RhCl₃ adsorbed on Si-terminated MnP-type RhSi(011) (axes b < a < c) precovered with 15.2 H per nm², 1.58 nm² cell; optB88-vdW//rev-vdW-DF2 (remark: the same calculation in rev-vdW-DF2 missed its lab check on clean surfaces; an adsorbed state may be short-lived; it may split as it lands); ΔΔE_ads vs. clean surface (positive = weaker binding) 1.31 eV
Ni(acac)2 adsorbed on Ni/Si-terminated NiSi(111) precovered with 2.6 H per nm², 1.54 nm² cell, acac: acetylacetonate; RPBE//rev-vdW-DF2 (remark: the same calculation in rev-vdW-DF2 missed its lab check on clean surfaces; it binds differently on the clean surface); ΔΔE_ads vs. clean surface (positive = weaker binding) 0.11 eV
Ru(acac)2(CO)2 adsorbed on Ru(10-15) precovered with 10.6 B per nm², 1.69 nm² cell, acac: acetylacetonate; r²SCAN+rVV10//rev-vdW-DF2 (remark: the same calculation in rev-vdW-DF2 missed its lab check on clean surfaces; the surface itself rearranges; an adsorbed state may be short-lived; the search may have missed a lower arrangement of the layer; the clean surface was searched harder than the layer; it binds differently on the clean surface); ΔΔE_ads vs. clean surface (positive = weaker binding) 0.94 eV
Zn(C₂H₅)₂ on I/Mo(110) at an I precoverage of 5.3 atoms/nm², 1.12 nm² cell; r²SCAN+rVV10//rev-vdW-DF2 (remark: the same calculation in rev-vdW-DF2 missed its lab check on clean surfaces; an adsorbed state may be short-lived; it may split as it lands); ΔΔE_ads vs. clean surface (positive = weaker binding) 0.83 eV
SiH₃SiH₂SiH₂ adsorbed on Si-terminated Mo₃Si(110) precovered with 8.9 Cl per nm², 1.35 nm² cell; rev-vdW-DF2 (remark: this method missed its lab check on clean surfaces; the surface itself rearranges; the layer rearranges into a higher form than its reference, and a lower one may exist; an adsorbed state may be short-lived; an adsorbate has partly split); ΔΔE_ads vs. clean surface (positive = weaker binding) 2.21 eV
HCl adsorbed on the Ru/Si-terminated (110) facet of RuSi with CsCl-type structure at an P precoverage of 6.2 per nm², 0.97 nm² cell; optB88-vdW//rev-vdW-DF2 (remark: the same calculation in rev-vdW-DF2 missed its lab check on clean surfaces; it binds differently on the clean surface); ΔΔE_ads vs. clean surface (positive = weaker binding) -0.06 eV
H adatom on H-precovered (16.1 per nm²), Al-terminated RuAl(100), 1.61 nm² cell; optB88-vdW//rev-vdW-DF2 (remark: the same calculation in rev-vdW-DF2 missed its lab check on clean surfaces; the layer rearranges into a higher form than its reference, and a lower one may exist; the clean surface's cell may differ in width); ΔΔE_ads vs. clean surface (positive = weaker binding) -0.06 eV
N₂O on Rh(111) precovered with C5HF6O2 (hfac) at 1.3 per nm², 1.57 nm² cell, hfac: hexafluoroacetylacetonate; r²SCAN+rVV10//rev-vdW-DF2 (remark: the same calculation in rev-vdW-DF2 missed its lab check on clean surfaces; the slab's lower magnetic state isn't used; the clean surface's cell may differ in width); ΔΔE_ads vs. clean surface (positive = weaker binding) 0.12 eV
AlH₃(N(CH₃)₃)* on Al/Co-terminated CoAl(110) precovered with 3.3 CH₂CHCH₂ nm⁻², 0.91 nm² cell; rev-vdW-DF2 (remark: this method missed its lab check on clean surfaces; it may split as it lands); ΔΔE_ads vs. clean surface (positive = weaker binding) 0.69 eV
SiCl₄ on the Si-terminated (111) facet of TiSi₂ (C54 structure) after preadsorption of 1.7 C₆H₆ per nm², 1.82 nm² cell; rev-vdW-DF2 (remark: this method missed its lab check on clean surfaces; the clean surface's cell may differ in width); ΔΔE_ads vs. clean surface (positive = weaker binding) -0.13 eV
Cu(dmap)2 adsorbed on Al-terminated θ-CuAl2(001) precovered with 15.9 Al per nm², 1.83 nm² cell, dmap: 1-dimethylamino-2-propoxide; optB88-vdW//rev-vdW-DF2 (remark: the same calculation in rev-vdW-DF2 missed its lab check on clean surfaces; an adsorbed state may be short-lived; a bond is so stretched that an adsorbate may be little more than its pieces; the clean surface was searched harder than the layer; it binds differently on the clean surface); ΔΔE_ads vs. clean surface (positive = weaker binding) 0.41 eV
SiH3SiHSiH3 adsorbed on Si-terminated IrSi(011) (axes b < a < c) precovered with 4.4 PF3 per nm², 1.57 nm² cell; optB88-vdW//rev-vdW-DF2 (remark: the same calculation in rev-vdW-DF2 missed its lab check on clean surfaces; an adsorbate has partly split; an adsorbed state may be short-lived); ΔΔE_ads vs. clean surface (positive = weaker binding) 1.35 eV
CH₂ on tetragonal WSi₂(112), Si-terminated, precovered with CH₃ (4.8 nm⁻²), 1.24 nm² cell; r²SCAN+rVV10//rev-vdW-DF2 (remark: the same calculation in rev-vdW-DF2 missed its lab check on clean surfaces; the surface itself rearranges); ΔΔE_ads vs. clean surface (positive = weaker binding) 0.42 eV
IrCl(CO)₃ on O/Ir(111) at an O precoverage of 7.8 atoms/nm², 1.03 nm² cell; optB88-vdW//rev-vdW-DF2 (remark: the same calculation in rev-vdW-DF2 missed its lab check on clean surfaces; it may split as it lands); ΔΔE_ads vs. clean surface (positive = weaker binding) 1.36 eV
SiH₃CH₃ at the Si-terminated (111) surface of CoSi₂ precovered by 3.4 acac per nm², 1.49 nm² cell, acac: acetylacetonate; optB88-vdW//rev-vdW-DF2 (remark: the same calculation in rev-vdW-DF2 missed its lab check on clean surfaces; the surface itself rearranges; the layer has a lower arrangement that the search missed; the clean surface's cell may differ in width); ΔΔE_ads vs. clean surface (positive = weaker binding) 0.61 eV
Al(CH3CH(CH2)CH3)3 adsorbed on Al/Sc-terminated Al3Sc(111) precovered with 2.0 acac per nm², 2.03 nm² cell, acac: acetylacetonate; rev-vdW-DF2 (remark: this method missed its lab check on clean surfaces; it binds differently on the clean surface); ΔΔE_ads vs. clean surface (positive = weaker binding) 0.62 eV